1. Ba2InNbO6 [Fm-3m], self-trapped electron: r2SCAN self-trapping energy 0.55 eV, E_c − E_t 1.43 eV, strain energy of the distorted lattice 0.88 eV
2. arsenic selenide [Pnma, No. 62], hole trapped by its own lattice distortion: r2SCAN+rVV10 (remark: The perfect crystal gains by a distortion that a defect or a carrier set off in another calculation, so it is probably unstable at 0 K, and these numbers are for the undistorted form; no self-trapped carrier was found) self-trapping energy 0.00 eV
3. monoclinic hafnia [P2₁/c, No. 14], electron self-trapping: r2SCAN self-trapping energy 0.08 eV, E_c − E_t 0.77 eV, strain energy of the distorted lattice 0.69 eV
4. F1 O4 P1 Zr1 [C2/c, No. 15], electron self-trapping: r2SCAN self-trapping energy 0.76 eV, E_c − E_t 1.91 eV, strain energy of the distorted lattice 1.15 eV, hopping activation energy E_a 0.26 eV
5. Hf3ZrO8 [I-42m], self-trapped electron: r2SCAN self-trapping energy 0.68 eV, E_c − E_t 1.75 eV, strain energy of the distorted lattice 1.07 eV, hopping activation energy E_a 0.28 eV
6. Cu1 O1 Se1 Y1 [P4/nmm, No. 129], electron self-trapping: r2SCAN (remark: no self-trapped carrier was found) self-trapping energy 0.00 eV
7. La4Si2O7S3 [I41/amd], self-trapped hole: r2SCAN self-trapping energy 0.75 eV, level energy relative to the VBM (E − E_VBM) 1.55 eV, strain energy of the distorted lattice 0.80 eV
8. ε-silver vanadium oxide, electron self-trapping: r2SCAN (remark: no self-trapped carrier was found) self-trapping energy 0.00 eV
9. Na14Mg2Te9 [P-3], self-trapped hole: r2SCAN+rVV10 self-trapping energy 0.22 eV, level energy relative to the VBM (E − E_VBM) 0.79 eV, strain energy of the distorted lattice 0.57 eV
10. CuHg₂GaS₄ (copper mercury gallium sulfide) [I4̄, No. 82], hole trapped by its own lattice distortion: r2SCAN (remark: no self-trapped carrier was found) self-trapping energy 0.00 eV
11. CaCuAs (calcium copper arsenide) [P6₃/mmc, No. 194], electron self-trapping: r2SCAN (remark: no self-trapped carrier was found) self-trapping energy 0.00 eV
12. Al2 O7 Si2 [C2/m, No. 12], electron self-trapping: r2SCAN (remark: The perfect crystal gains by a distortion that a defect or a carrier set off in another calculation, so it is probably unstable at 0 K, and these numbers are for the undistorted form) self-trapping energy 0.16 eV, E_c − E_t 3.61 eV, strain energy of the distorted lattice 3.45 eV
13. Sr6YRh(BO3)6 [R-3], self-trapped electron: r2SCAN self-trapping energy 1.42 eV, E_c − E_t 2.87 eV, strain energy of the distorted lattice 1.45 eV
14. 1T-platinum disulfide [P3̄m1, No. 164], electron self-trapping: r2SCAN+rVV10 (remark: no self-trapped carrier was found) self-trapping energy 0.00 eV
15. BaThBr₆ (barium thorium bromide) [Pmma, No. 51], electron self-trapping: r2SCAN+rVV10 self-trapping energy 0.41 eV, E_c − E_t 0.96 eV, strain energy of the distorted lattice 0.55 eV, hopping activation energy E_a 0.03 eV
16. LaInS₃ (lanthanum indium sulfide) [Pnma, No. 62], electron self-trapping: r2SCAN (remark: no self-trapped carrier was found) self-trapping energy 0.00 eV
17. BaAl₄O₇ (barium aluminum oxide) [Pmn2₁, No. 31], hole trapped by its own lattice distortion: r2SCAN self-trapping energy 1.15 eV, level energy relative to the VBM (E − E_VBM) 2.67 eV, strain energy of the distorted lattice 1.52 eV
18. tin(IV) fluoride [I4/mmm, No. 139], hole trapped by its own lattice distortion: r2SCAN+rVV10 self-trapping energy 1.52 eV, level energy relative to the VBM (E − E_VBM) 3.77 eV, strain energy of the distorted lattice 2.25 eV, hopping activation energy E_a 0.09 eV
19. NaPbB5O9 [P21/c], self-trapped hole: r2SCAN self-trapping energy 1.08 eV, level energy relative to the VBM (E − E_VBM) 2.65 eV, strain energy of the distorted lattice 1.57 eV
20. paracostibite (cobalt antimony sulfide), electron self-trapping: r2SCAN (remark: no self-trapped carrier was found) self-trapping energy 0.00 eV
21. RbMgAsI6 [P312], self-trapped electron: r2SCAN+rVV10 self-trapping energy 0.84 eV, E_c − E_t 1.87 eV, strain energy of the distorted lattice 1.03 eV
22. Au2O3 [Fdd2], self-trapped electron: r2SCAN (remark: no self-trapped carrier was found) self-trapping energy 0.00 eV
23. AgGaP2Se6 [P-31c], self-trapped hole: r2SCAN+rVV10 self-trapping energy 0.06 eV, level energy relative to the VBM (E − E_VBM) 0.27 eV, strain energy of the distorted lattice 0.21 eV
24. pyrochlore bismuth platinate, electron self-trapping: r2SCAN self-trapping energy 0.11 eV, E_c − E_t 0.53 eV, strain energy of the distorted lattice 0.42 eV